DFT results

## SrFeIrP₂ (I4̄m2, no. 119)
MACE-MPA-0 (machine-learned potential) results
elastic constant C44: 19.23 GPa
Poisson's ratio (Hill average): 0.327
longitudinal speed of sound in a polycrystal: 4.168 km/s
transverse speed of sound in a polycrystal: 2.112 km/s
elastic Debye temperature: 269.4 K